Simulation summary

Compound & Space group & Case & Method & Result \\
\hline
ordered In$_{0.5}$Ga$_{0.5}$P$_{0.75}$Sb$_{0.25}$ & Pm & - & PBE & DOS near E$_{F}$ (about ±0.2 eV) 0.010 states/eV per atom \\
BiSbS$_{3}$ & - & nanosheet, constrained to the BiSbSe$_{3}$ lattice & PBEsol & mean NN distance 2.750 Å; z$_{max}$ − z$_{min}$ of the atomic positions 6.297 Å; mean distance between the S site and its first-shell neighbors 2.823 Å \\